Calculations on CdPb2Br6 (space group R-3m) with DFT-LDA (remark: doubtful: it includes the strain energy of another functional's geometry) yield a formation energy of -1.11 eV/atom.
With r2SCAN meta-GGA, we obtain for PdPt₂NiGe₂ (space group P3m1) (+3% [11̄00] uniaxial strain) a lattice constant a of 4.085 Å, a lattice constant c of 6.440 Å, a density of 12.79 g/cm³, a mean distance to the nearest neighbour of 2.449 Å, a shortest distance from Pt to its first shell of neighbours of 2.473 Å and a longest distance from Pt to its first shell of neighbours of 3.059 Å.
With LAK, we obtain for Cs₃PbSb₃ (space group Cm) a density of states within about 0.2 eV of the Fermi level of 0.080 states/eV per atom.
Calculations on Ge₇Se₆Te (space group C2/m) with DFT (PBEsol) yield a formation energy of -0.21 eV/atom.
With r2SCAN meta-GGA, we obtain for Pb₅Sn₃ (space group P4/mmm) a volume of 29.8 Å³/atom.
Calculations on Ca₂Co₂SiN (space group Immm) (-1% (010) biaxial strain) with DFT (PBEsol) yield a volume of 15.9 Å³/atom.
Calculations on HgZn₄SSe₄ (space group I4̄m2) with r2SCAN meta-GGA yield a volume of 23.3 Å³/atom.
With DFT (PBEsol), we obtain for In₂AlS₄ (space group I4̄) a calculated band gap of 0.00 eV.
Calculations on InGa₃AsP₃ (space group Amm2) with DFT (PBEsol) yield a formation energy of -0.29 eV/atom.
With optB88-vdW, we obtain for PbO₂ (space group I4₁/amd) (+1% (100) biaxial strain) a density of states within about 0.2 eV of the Fermi level of 0.523 states/eV per atom.
With revTPSS, we obtain for Ti₃HfC₄ (space group Cmmm) a density of states within about 0.2 eV of the Fermi level of 0.150 states/eV per atom.
Calculations on Mo₂PtS₆ (space group P3̄m1) with HSE06 hybrid DFT yield a density of states within about 0.2 eV of the Fermi level of 0.148 states/eV per atom.
Calculations on Li₈Ga (space group I4/mmm) with PET-OMat-S (machine-learned potential) (remark: doubtful: it relaxed to a cell whose proportions differ from the given one's by over 8%) yield a bulk modulus of 18 GPa.
Calculations on Co₄Pt₅Cd (space group P4/mmm) with PBEsol+DMFT yield a calculated band gap of 0.00 eV.
Calculations on Ti₃Co₅Al₂ (space group P4/mmm) (under biaxial strain of +2.4% in the (001) plane, other dimensions fixed) with PET-OMat-S (machine-learned potential) yield an energy relative to the unstrained cell of 15.94 meV/atom and a mean in-plane stress, positive in tension of 7.996 GPa.
Calculations on CoCl₃ (space group C2/m) with QSGW yield a calculated band gap of 4.59 eV.